Computed values

HISS predicts that tetragonal Y5NiAu4(110) (space group P4/mmm, tetragonal) (d_slab = 5.0 Å) has a calculated energy gap of 0.0 eV.
SCAN+rVV10 gives neutral antisite gold on the aluminum sublattice in cubic Hf3Au2Al (space group Fd-3m, cubic) (24-atom cell, μi = μi(pure element)) an energy of formation of 0.9 eV.
SOGGA predicts that manganese incorporated on the aluminum sublattice in 211 MAX phase Ta2AlC (12.5% Mn-doped) has a density of electronic states g(E) within roughly 0.4 eV on either side of the Fermi level of 0.372 states/eV per atom, a spin polarisation in the vicinity of the Fermi level of 0.05 %, a net spin magnetisation per cell of 3.096 μ_B and a maximum local spin moment of 3.081 μ_B.
DFT (LDA) gives orthorhombic ditantalum silicide(100) (space group Pnma, orthorhombic) (d_slab = 16.8 Å) a workfunction of 4.0 eV.
r2SCAN+rVV10 predicts that lead incorporated on the gallium sublattice (site 2 of 3) in triclinic InGa3Al4P8 (space group P1, triclinic) (site fraction 1/6) has a calculated max. energy gap near EF of 0.917 eV and a calculated energy gap between occupied and unoccupied states of 0.000 eV.
rVV10 predicts that the neutral selenium vacancy in monoclinic C3Se2Cl4 (space group P21/m, monoclinic) (36-atom cell, μi = μi(pure element)) has an energy of formation of 1.8 eV.
PET-OMat-S (machine-learned potential) gives cadmium incorporated on the indium sublattice in D019 Ti3In (space group P63/mmc, hexagonal) (site fraction 1/6) a ΔE_sub of 0.7 eV.
DFT-HSE06 predicts that monoclinic CaBiS2Br(110) (space group C2/m, monoclinic) (d_slab = 7.7 Å) has an EA of 3.6 eV.
r2SCAN+D3(BJ) predicts that monoclinic Ta2W2S3Se5 (space group Cm, monoclinic) has a mass per unit volume of 8.287 g/cm³, an avg. NN distance rNN of 2.482 Å, an a of 26.07 Å, a b of 3.327 Å, a c of 5.774 Å and a β (conventional cell) of 102.4 deg.
DFT-r2SCAN gives trigonal MgCrF6(11-20) (space group P312, trigonal) (d_slab = 7.2 Å) a maximum local spin moment of 1.965 μ_B.
DFT-r2SCAN gives BaAlGaSe4 (space group Ama2) a formation energy per atom of -1.4 eV/atom.
PET-MAD-S 1.6 (machine-learned potential) gives Nb6Mo5Al (space group Immm) a bulk modulus K of 156 GPa.